interstitial O near the interface of HfO2/SiO2 on Si(110) (1.1 Å into the amorphous SiO2 from interface 1, the upper (110) face of Si against SiO2, bonded to 2 Si at charge 0, bonded to 2 Si at charge -2) was studied in TASK (remark: one site in one model; shallow levels aren't counted; the defect moves or rebonds away from this site), where its stable charge state throughout the Si band gap equals 0.00 e.